The (100) surface of MgTiO3 in P-1 (10.0 Å film) was studied in r2SCAN meta-GGA, where its electron affinity equals 1.8 eV.

The point defect Vac(H)⁰ in Sr4N2HBr in R-3m, #166 (32-atom cell, μ_i = μ_i(pure element)) was studied in GGA-PBEsol, where its defect formation energy equals 1.1 eV.

Within HSEsol, the (11-20) surface of Na4BaAs2 in R-3m (12.5 Å film) is found to have an E_vac − E_VBM of 3.6 eV.

The point defect S(Te) in Na3TeH in P6_3/mmc, #194 (substitution level 1/6) was studied in PET-OMat-S (machine-learned potential), where its ΔE_sub equals 0.2 eV.